We ran LDA on Ge substituting for Si (6-fold site) in TiCoSi4 (R-3m) (1 in 16) (remark: doubtful: it includes the strain energy of another functional's geometry) and found that its substitutional energy is 0.6 eV.
When Mo incorporated on the Nb sublattice (site 3 of 6) in Nb14WPt (No. 65) (1 of 28 replaced) is calculated with PBEsol, the electronic density of states near the Fermi level (within about 0.4 eV) is 0.972 states/eV per atom.